Computed values

AuCrO4 (P21/m) was studied in r2SCAN+U, where its Au-site V$_{zz}$ equals 10.9 ×10²¹ V/m², its asymmetry parameter of the electric field gradient at Au equals 0.16, its abs(C$_{Q}$) for Au equals 144 MHz and its position of the highest-frequency peak in the gold NQR spectrum equals 72.4 MHz.
orthorhombic SrPtGa$_{2}$ (Cmcm, #63) was studied in r²SCAN, where its Pt-site V$_{zz}$ equals 15.9 ×10²¹ V/m² and its asymmetry parameter of the electric field gradient at Pt equals 0.42.